DFT results

CeRb2As2O6 (P-3m1) was studied in r2SCAN, where its nearest neighbours (As–O) equals 1.77 Å, its nearest neighbours (Ce–O) equals 2.25 Å and its nearest neighbours (Rb–O) equals 3.02 Å. GaCoCe (C2/m) was studied in r2SCAN, where its nearest neighbours (Ce–Co) equals 2.11 Å and its nearest neighbours (Co–Ga) equals 2.49 Å.